Calculated properties

Within LAK on r²SCAN geometries, a Ga atom (bonded to 4 O at 1.84 to 1.87 Å) (the highest in coupling of 3 such) in amorphous InGaZnO<sub>4</sub> (no defects, quench #8) (remark: such values missed their lab check; a learned potential made the glass) is found to have a ⁷¹Ga quadrupolar coupling constant C_Q of 11.0 MHz.